{"formula": "orthorhombic MoCoB", "sg": "Pnma", "xc": "time-dependent r2SCAN", "energy of the dominant peak in the electron energy-loss spectrum from time-dependent DFT [eV]": 26.7}
{"formula": "hexagonal MoTcB₂C", "sg": "P6₃mc", "xc": "time-dependent LDA", "energy of the dominant peak in the electron energy-loss spectrum from time-dependent DFT [eV]": 27.2}
{"formula": "orthorhombic MgMnB₄", "sg": "Cmmm", "xc": "time-dependent LDA", "energy of the dominant peak in the electron energy-loss spectrum from time-dependent DFT [eV]": 22.1}
{"formula": "Cs2NaLaI6", "sg": "Fm-3m", "xc": "time-dependent LDA", "energy of the dominant peak in the electron energy-loss spectrum from time-dependent DFT [eV]": 17.0}
{"formula": "Mo2TcAlSi5", "sg": "I4mm", "xc": "time-dependent LDA", "energy of the dominant peak in the electron energy-loss spectrum from time-dependent DFT [eV]": 21.4}
{"formula": "rhombohedral AlSi₆P", "sg": "R3m", "xc": "time-dependent LDA", "energy of the dominant peak in the electron energy-loss spectrum from time-dependent DFT [eV]": 16.5}
{"formula": "Al3BS6", "sg": "P1", "xc": "time-dependent LDA", "energy of the dominant peak in the electron energy-loss spectrum from time-dependent DFT [eV]": 19.5}
{"formula": "tetragonal ScTa₄C₅", "sg": "I4/m", "xc": "time-dependent LDA", "energy of the dominant peak in the electron energy-loss spectrum from time-dependent DFT [eV]": 24.4}